Computed values

Chevrel-phase Mo6S8Sm
functional: DFT-r2SCAN
hyperbolic bandwidth: 0.00 eV
CIELAB chroma: 4
CIELAB lightness: 72.6
a* value: -1
b* (yellowness/blueness): 4
lowest plasma energy E_p over electric-field directions: 1.02 eV

AsNiTa (No. 62)
functional: DFT-r2SCAN
hyperbolic bandwidth: 0.00 eV
CIELAB chroma: 3
CIELAB lightness: 75
a* value: 1
b* (yellowness/blueness): 2
lowest plasma energy E_p over electric-field directions: 2.22 eV

CaIn2Ni (No. 63)
functional: r2SCAN+rVV10
hyperbolic bandwidth: 0.00 eV
CIELAB chroma: 3
CIELAB lightness: 76
a* value: -1
b* (yellowness/blueness): -3
lowest plasma energy E_p over electric-field directions: 3.73 eV

CaNiIn4 (Cmcm)
functional: r2SCAN+rVV10
hyperbolic bandwidth: 0.00 eV
CIELAB chroma: 3
CIELAB lightness: 84
a* value: 1
b* (yellowness/blueness): 2
lowest plasma energy E_p over electric-field directions: 4.22 eV

B2Ni3Pt2 (No. 15)
functional: DFT-r2SCAN
hyperbolic bandwidth: 0.00 eV
CIELAB chroma: 7
CIELAB lightness: 79
a* value: 1
b* (yellowness/blueness): 7
lowest plasma energy E_p over electric-field directions: 2.95 eV

Ir5La7 (No. 12)
functional: DFT-r2SCAN
hyperbolic bandwidth: 0.00 eV
CIELAB chroma: 2
CIELAB lightness: 76
a* value: -1
b* (yellowness/blueness): 1
lowest plasma energy E_p over electric-field directions: 2.69 eV

C8TaTi7 (No. 225)
functional: DFT-r2SCAN
hyperbolic bandwidth: 0.00 eV
CIELAB chroma: 2
CIELAB lightness: 73
a* value: 2
b* (yellowness/blueness): -2
lowest plasma energy E_p over electric-field directions: 4.50 eV

ordered Hf0.2Ti0.8Se2 (No. 12)
functional: r2SCAN+D4
hyperbolic bandwidth: 0.00 eV
CIELAB chroma: 18
CIELAB lightness: 67
a* value: 12
b* (yellowness/blueness): 13
fraction of incident solar radiation absorbed by a flat surface: 59 %

ORuZr3 (No. 63)
functional: DFT-r2SCAN
hyperbolic bandwidth: 0.00 eV
CIELAB chroma: 2
CIELAB lightness: 77
a* value: 0.00
b* (yellowness/blueness): 2
lowest plasma energy E_p over electric-field directions: 2.77 eV

mitrofanovite Pt3Te4
functional: r2SCAN+D4
hyperbolic bandwidth: 0.00 eV
CIELAB chroma: 4
CIELAB lightness: 85
a* value: -2
b* (yellowness/blueness): 3
lowest plasma energy E_p over electric-field directions: 3.00 eV

Mg2Zn17 (No. 166)
functional: DFT-r2SCAN
hyperbolic bandwidth: 0.00 eV
CIELAB chroma: 1
CIELAB lightness: 91.3
a* value: 0.00
b* (yellowness/blueness): -1
lowest plasma energy E_p over electric-field directions: 6.00 eV

LaPd5 (No. 191)
functional: DFT-r2SCAN
hyperbolic bandwidth: 0.00 eV
CIELAB chroma: 3
CIELAB lightness: 81
a* value: -2
b* (yellowness/blueness): 2
lowest plasma energy E_p over electric-field directions: 3.71 eV

In4Mg5Pd2 (No. 55)
functional: DFT-r2SCAN
hyperbolic bandwidth: 0.00 eV
CIELAB chroma: 3
CIELAB lightness: 91
a* value: -1
b* (yellowness/blueness): 3
lowest plasma energy E_p over electric-field directions: 4.23 eV

Cu10SrY (No. 47)
functional: DFT-r2SCAN
hyperbolic bandwidth: 0.00 eV
CIELAB chroma: 8
CIELAB lightness: 81.8
a* value: 3
b* (yellowness/blueness): 7
lowest plasma energy E_p over electric-field directions: 3.89 eV

LaBiSb (Cmce)
functional: r2SCAN+rVV10
hyperbolic bandwidth: 1.09 eV
CIELAB chroma: 3
CIELAB lightness: 71
a* value: 3
b* (yellowness/blueness): -2
lowest plasma energy E_p over electric-field directions: 0.98 eV

Cu4SiSr (No. 65)
functional: DFT-r2SCAN
hyperbolic bandwidth: 0.00 eV
CIELAB chroma: 11
CIELAB lightness: 80
a* value: 2
b* (yellowness/blueness): 11
lowest plasma energy E_p over electric-field directions: 4.66 eV

HfNi12Zn3 (No. 229)
functional: DFT-r2SCAN
hyperbolic bandwidth: 0.00 eV
CIELAB chroma: 2
CIELAB lightness: 84
a* value: 0.00
b* (yellowness/blueness): 2
lowest plasma energy E_p over electric-field directions: 4.00 eV

Rh12Sn7Sr2 (No. 174)
functional: DFT-r2SCAN
hyperbolic bandwidth: 0.00 eV
CIELAB chroma: 5
CIELAB lightness: 79
a* value: 1
b* (yellowness/blueness): 4
lowest plasma energy E_p over electric-field directions: 1.46 eV

Ca4Cd3Pb (I4/mmm)
functional: DFT-r2SCAN
hyperbolic bandwidth: 0.00 eV
CIELAB chroma: 4
CIELAB lightness: 79
a* value: 4
b* (yellowness/blueness): -1
lowest plasma energy E_p over electric-field directions: 3.74 eV

Hf3NZn (No. 63)
functional: r2SCAN+rVV10
hyperbolic bandwidth: 0.00 eV
CIELAB chroma: 5
CIELAB lightness: 75
a* value: -2
b* (yellowness/blueness): 5
lowest plasma energy E_p over electric-field directions: 2.69 eV

Cu2Ga7Ir (No. 128)
functional: DFT-r2SCAN
hyperbolic bandwidth: 0.00 eV
CIELAB chroma: 2
CIELAB lightness: 83
a* value: -1
b* (yellowness/blueness): -2
lowest plasma energy E_p over electric-field directions: 2.89 eV

Li6MgPd12 (No. 148)
functional: r2SCAN+rVV10
hyperbolic bandwidth: 0.00 eV
CIELAB chroma: 4
CIELAB lightness: 81
a* value: -1
b* (yellowness/blueness): 3
lowest plasma energy E_p over electric-field directions: 2.26 eV

Heusler AlNi2Sc
functional: r2SCAN+rVV10
hyperbolic bandwidth: 0.00 eV
CIELAB chroma: 2
CIELAB lightness: 70
a* value: -1
b* (yellowness/blueness): 0.0
lowest plasma energy E_p over electric-field directions: 5.42 eV

Ta6RhAu (Pm-3)
functional: DFT-r2SCAN
hyperbolic bandwidth: 0.00 eV
CIELAB chroma: 1.7
CIELAB lightness: 84
a* value: 0.00
b* (yellowness/blueness): -2
lowest plasma energy E_p over electric-field directions: 3.16 eV